First-principles data

gaseous In(allyl) (name: (allyl)indium) was studied in ωB97X-D3(BJ) (remark: a structure keeps a stray imaginary mode), where its ZPE correction equals 1.859 eV.
Within PBEsol ΔSCF on HSE06 geometries, a Si atom (bonded to 2 O at 1.60 to 1.62 Å, 1 N at 1.72 Å and 1 Si at 2.39 Å; bonded to the added N; 0.6 Å into the Si from the interface) at a regular Si-Si bond with added H and NH2 (charge 0; 0.4 Å into the Si from the interface) in a stack of model structure 2 for the SiO$_{2}$-on-Si(001) system (remark: atoms' shifts narrowly missed their lab check; one small model of the interface; the frozen core made Si's shifts 12% too large in test molecules) is found to have a Si 2p binding energy shift with respect to the same atom without the defect of 0.36 eV, a Si 2p core-level shift in the initial-state approximation, with respect to the same atom in the absence of the defect of -0.03 eV and a screening part of the defect-induced Si 2p core-level shift (same atom, with vs. without the defect) of 0.39 eV.
the bimolecular oxidative-addition reaction between RhCl(CO)$_{2}$(g) and SiH$_{2}$Cl$_{2}$(g) producing Rh(SiH$_{2}$Cl)Cl$_{2}$(CO)$_{2}$(g) was studied in ωB97M-V//ωB97X-D3(BJ), where its Eckart tunnelling correction κ for the highest-energy TS at 100 °C equals 1, its Eckart tunnelling correction κ for the highest-energy TS at 200 °C equals 1, its Eckart tunnelling correction κ for the highest-energy TS at 300 °C equals 1 and its Eckart tunnelling correction κ for the highest-energy TS at 400 °C equals 1.
Within PBE0-D3(BJ)//ωB97X-D3(BJ), dissociative electron attachment to gas-phase Ti(GeH$_{3}$)Cl$_{3}$ forming GeH$_{3}$⁻ and TiCl$_{3}$ (remark: not checked against measurements) is found to have a thermochemical threshold E$_{th}$(0 K) of 0.01 eV.